{"compound": "Hf₅N₈Sn", "space_group": "No. 216", "method": "DFT (r2SCAN)", "effective mass of electrons [m₀]": 0.40}